First-principles data

r²SCAN gives rhombohedral VWCN (R3m) (+2% uniaxial strain along [0001], other dimensions held) a mean density of states in a window of roughly ±0.2 eV centred on EF of 0.415 states/eV per atom, an average Fermi velocity of 4.693 10⁵ m/s, an E_strain of 5.031 meV/atom and a σ (uniaxial, tension positive) of 8.286 GPa. DFT-LDA predicts that hexagonal RhCo (P-6m2) (-1% biaxial strain in the (0001) plane) (remark: doubtful) has an atomic volume of 11.7 Å³/atom. PET-OMAD-S (machine-learned potential) gives Sn4Ge3Si3 (Imm2) (remark: without LO-TO splitting) a highest-frequency Γ mode without LO–TO splitting of 346 cm⁻¹. r²SCAN predicts that rhombohedral In₄Ga₃PAs₆ (R3m) has a calculated band-gap energy of 0.22 eV. GGA-PBEsol predicts that rhombohedral SiSn (R3m) has a D_calc of 4.546 g/cm^3, an average nearest-neighbor distance of 2.535 angstrom, a cell parameter a of 4.214 angstrom, a cell length c of 41.84 angstrom and an average nearest-neighbor distance at the 4-coordinate Sn site of 2.669 angstrom. GGA-PBEsol gives tetragonal RuCoNi₂Si₈ (P4mm) (-4.5% biaxial strain in the (100) plane) a mean density of states in a window of roughly ±0.4 eV centred on EF of 0.294 states/eV per atom, an E_strain of 55.06 meV/atom and a mean biaxial stress (tension positive) of -15.42 GPa. GGA-PBEsol predicts that tetragonal Sr₂ZrSnO₆ (I4/m) (+0.75% biaxial strain in the (001) plane) has an effective mass of electrons of 0.51 m_0. GGA-PBEsol predicts that CoPt3Al6 (P3m1) (+1.6% biaxial strain in the (0001) plane) has an atomic volume of 15.6 Å³/atom. PET-OMAD-S (machine-learned potential) predicts that rhombohedral Sc₆GaN₇ (R-3m) has a VRH shear modulus G of 129.3 GPa, a Hill-averaged Young's modulus of 316.6 GPa, a C11 of 391.4 GPa, a C12 of 100.3 GPa, a C13 of 84.28 GPa and a C33 of 403.3 GPa. PBEsol+D3 predicts that trigonal Mg₃H₄O₅ (P-3m1) (+1.6% uniaxial strain along [1-100]) has a calculated band-gap energy of 3.90 eV. PBE+U predicts that cubic MgO (magnesium monoxide) (Fm-3m) has a calculated band-gap energy of 4.50 eV. Measurements on it find a band gap of 7.67 eV (ground-state structure, not zinc-blende). RPBE gives monoclinic CeCu₃GaAl (P2/m) (remark: doubtful: it includes the strain energy of another functional's geometry) a formation energy from the elements of -0.30 eV/atom. GGA-PBEsol predicts that tetragonal Nb₄N₃ (I4/mmm) (on the lattice of W4N3) has an average nearest-neighbor distance of 2.110 angstrom and a mean distance between the Nb site and its first-shell neighbors of 2.125 angstrom. DFT-LDA gives orthorhombic Pb₃Ge₅ (C222) an atomic volume of 22.5 Å³/atom. r²SCAN predicts that trigonal GaAlNP (P3m1) has an atomic volume of 15.5 Å³/atom. GGA-PBEsol predicts that trigonal Ce₂TiO₆ (P-3m1) has a calculated band-gap energy of 1.10 eV. HSE predicts that beta-germanium(II) telluride (remark: doubtful: the step to a band edge, which was taken from another method's bands, may not hold here) has a calculated band-gap energy of 0.34 eV. In the lab, GeTe (R3m) shows an optical gap of 0.8 eV (crystalline, approximate absorption edge, probably Burstein-shifted above the true gap). PBE+SOC gives monoclinic Ba₂Sr₂Sn₃Si₅ (Cm) a calculated band-gap energy of 0.00 eV. GGA-PBEsol gives rhombohedral Sc₃AlN₄ (R-3m) a compression modulus of 222 GPa. RPBE gives a sheet of TiSSe a vacuum work function of 5.38 eV. GGA-PBE gives InGaPSb (Pmm2) (+1.2% biaxial strain in the (100) plane) an atomic volume of 28.6 Å³/atom. PET-MAD-S 1.6 (machine-learned potential) gives trigonal InAlN₂ (P3m1) (-2% biaxial strain in the (10-10) plane) an atomic volume of 12.6 Å³/atom. GGA-PBE predicts that monoclinic AuBiSe₄ (P2/m) (remark: doubtful: it includes the strain energy of another functional's geometry) has a formation energy from the elements of -0.13 eV/atom. revPBE predicts that orthorhombic Fe₂CoNiB₂ (Fmm2) (+2.25% biaxial strain in the (001) plane) has a mean density of states in a window of roughly ±0.2 eV centred on EF of 0.934 states/eV per atom, a degree of spin polarisation around EF of -41.63 % and a highest spin moment of any atom of 1.878 μ_B.